DFT results

Within HISS, a Mg substitutional on Hf (Mg(Hf)) in baddeleyite-type HfO2 (spin magnetic moments of 1 and 0 μB in charge states -1 and -2, respectively) (remark: one charge is never the lowest (negative U); the carrier changes its orbital on the way; such barriers missed their lab check, and real ones can be far lower) is found to have a classical capture barrier from the configuration-coordinate curves (electron capture at charge -1) of 2.18 eV and a Marcus capture barrier (electron capture at charge -1) of 1.95 eV.
the gas-phase reaction TiCl3I → TiCl3 + I was studied in a collision-limit estimate on ωB97M(2)//PBE0-D3(BJ) (remark: not checked against measurements), where its log10 of an upper bound on the high-pressure rate constant in s⁻¹ (200 °C) equals -9.8, its log10 of an upper bound on the high-pressure rate constant in s⁻¹ (300 °C) equals -5.2 and its log10 of an upper bound on the high-pressure rate constant in s⁻¹ (400 °C) equals -2.0.
a polycrystalline NiAl (CsCl structure) interconnect line with a 1 nm insulating liner (trench twice as deep as wide, 295 K, diffuse walls, no grain boundaries) was studied in PBEsol + a Boltzmann-Landauer line model (remark: not checked against measurements; some of the line model's inputs missed their lab checks), where its resistance per length (12 nm wide trench) equals 485 Ω/μm.
An O atom (bonded to 1 In, 1 Ga and 2 Zn at 1.89 to 2.17 Å) in amorphous InGaZnO4 of low density (5.53 g/cm³) (defect-free, quenched sample 3) was studied in r2SCAN with semicore states (remark: such values missed their lab check; a learned potential made the glass), where its quadrupole coupling C_Q of ¹⁷O equals 2.54 MHz.
Within r2SCAN+rVV10, one NH3 molecule in low-k organosilicate glass (SiCOH) with a 2:3 CH3:Si ratio (Si27C18O45H54 supercell) (guest at the transition state in a single cell's bottleneck, centred 1.82 Å from the closest atom of the undisturbed network, shortest nonbonded contact H···H = 2.22 Å) (remark: the glass is a bond-switching model) is found to have a Bader charge of the molecule of 0.01 e, a longest bond length in the molecule of 1.020 Å, a largest displacement of an atom of the glass of 1.19 Å and a strain energy of the glass of 0.16 eV.
the aqueous-phase ligand substitution [Pt(H2O)4]²⁺ + C2O4²⁻ → [Pt(C2O4)(H2O)2] + 2 H2O (ligand, in any protonation state: oxalate) was studied in ωB97M-V/SMD//B3LYP-D4 with 12 explicit outer waters plus a DLPNO-CCSD(T) correction found without them (remark: the same calculation in ωB97M-V/SMD missed its lab check; the method's mean absolute error on like measurements is 2.3 log units), where its log10 of the binding constant at 25 °C equals 13.9.
The (110) surface of ZrSi2 in Cmcm (outer planes as cut: Si/Si/Si/Zr at depths of 0.0/0.4/1.1/1.6 Å, axes: 3.7 × 14.8 × 3.7 Å) was studied in r2SCAN+rVV10//rev-vdW-DF2 (remark: not checked against measurements), where its surface energy (at mid-range chemical potentials) equals 1.93 J/m².
Within ωB97M-V//r2SCAN+rVV10, the reaction O-H* + HfCp(NMe2)3 → O-Hf(C5H5)(NMe2)2* + HNMe2 (HfCp(NMe2)3 = (cyclopentadienyl)tris(dimethylamido)hafnium) at a full inhibitor layer of pivalic acid (bound by tBuCOOH + OH* → C5H9O2* + H2O; 2.8 per nm²), less one molecule per cell, on a-SiO2 (4.1 OH/nm²) (in-plane cell area 1.45 nm²) (remark: not checked against measurements; one patch of a glass that a learned potential made; the slab has a lower form) is found to have a reaction energy (from the separated reactants to the adsorbed products) of -0.71 eV.